DFT (PBEsol) run on Ta₃Ru [Pm3̄n] finished: V/N = 17 Å³/atom
DFT (r2SCAN) run on Ge₅SSe₂Te₂ [R3m], (0001) in-plane biaxial strain of +2% finished: V/N = 25 Å³/atom